a-HfO2 (6.7 OH/nm²), surface Hf atom (bonded to 6 O, and to F of the adsorbate; 3.2 Å below the adsorbate-free surface's top heavy atom; one of 2 alike) beside intact adsorbed HfF4, coverage 0.84 per nm² by r²SCAN ΔSCF on r²SCAN+rVV10 geometries (remark: its lab check passed, but had no case like this; one small patch, and a learned potential made the glass; less sure for a transition metal in a compound) → core-level Hf 4f7/2 binding-energy shift (relative to the substrate's own line) 0.47 eV, initial-state part of the Hf 4f7/2 shift (relative to the substrate's own line) 0.33 eV, final-state (screening) part of the Hf 4f7/2 shift (relative to the substrate's own line) 0.14 eV